Calculated properties

Q: What does r2SCAN on r2SCAN+rVV10 geometries give for an F atom (bonded to Ga of the surface; F-surface Ga 1.75 Å) of reacted SF6 (split into F3S (on N), F (on N) and 2 × F (on Ga)) on clean (10-10)-oriented GaN surface (adsorbate coverage of 1.01 per nm²) (remark: other products may be lower)?
A: The Bader effective charge of fluorine in the ground state is -0.72 e, the Q_Bader of F (final state, incl. core-hole charge) is 0.03 e and the number of electrons gained by the adsorbate on core-hole formation from Bader analysis, which overestimates the charge transfer is 0.21.

Q: What does r2SCAN on r2SCAN+rVV10 geometries give for an F atom (bonded to C, and to Hf of the surface) of intact adsorbed hexafluoroacetylacetone (enol) on pristine monoclinic HfO2(001) (adsorbate coverage of 0.95 per nm²) (remark: the surface is metastable, as it has a lower form; at best metastable, as a reacted form is lower; a bond of the surface opens)?
A: The Bader effective charge of fluorine in the ground state is -0.67 e, the Q_Bader of F (final state, incl. core-hole charge) is 0.03 e and the number of electrons gained by the adsorbate on core-hole formation from Bader analysis, which overestimates the charge transfer is 0.14.

Q: What does r2SCAN on r2SCAN+rVV10 geometries give for a surface F atom (bonded to Al; 0.1 Å below the adsorbate-free surface's top heavy atom; F-Al 1.67 Å; one of 2 alike) beside intact adsorbed aniline on (0001)-oriented AlN with three-quarters of a monolayer of fluorine atoms, referenced to the topmost aluminum layer (adsorbate coverage of 1.00 per nm²) (remark: the slab has an unscreened polarization field; a bond of the surface opens)?
A: The Bader effective charge of fluorine in the ground state is -0.85 e and the Q_Bader of F (final state, incl. core-hole charge) is -0.02 e.

Q: What does r2SCAN on r2SCAN+rVV10 geometries give for an F atom (bonded to Ti of the surface) of reacted SiMe3F (split into C3H9Si (on Si and Ti) and F (on Ti)) on clean C54-TiSi2(001) (adsorbate coverage of 0.64 per nm²) (remark: the thin slab distorts; the surface is metastable, as it has a lower form; other products may be lower)?
A: The Bader effective charge of fluorine in the ground state is -0.69 e, the Q_Bader of F (final state, incl. core-hole charge) is -0.01 e and the number of electrons gained by the adsorbate on core-hole formation from Bader analysis, which overestimates the charge transfer is 0.38.

Q: What does r2SCAN on r2SCAN+rVV10 geometries give for an F atom (bonded to 2 Ga of the surface) of reacted MoF6 (split into F4Mo (on Ga and O) and 2 × F (on Ga)) on beta-Ga2O3 (010) (clean surface) (adsorbate coverage of 0.73 per nm²) (remark: the surface is metastable, as it has a lower form; other products may be lower)?
A: The Bader effective charge of fluorine in the ground state is -0.73 e, the Q_Bader of F (final state, incl. core-hole charge) is 0.00 e and the number of electrons gained by the adsorbate on core-hole formation from Bader analysis, which overestimates the charge transfer is 0.21.

Task: estimate the r²SCAN result for an excess fluorine atom in a-Ta50Si20N30 (in one simulation cell, at the energetically most favorable site, 2.15, 2.27, 2.28 and 2.45 Å from neighboring Ta atoms) (remark: a most stable site has a host atom moved to another place, and a lower one may have been missed; a learned potential made the glass).
Answer: partial charge on fluorine from Bader analysis -0.82 e, rough estimate of the partial volume of fluorine 6.2 Å3 and maximum atomic displacement in the host (occurring for N) 2.75 angstrom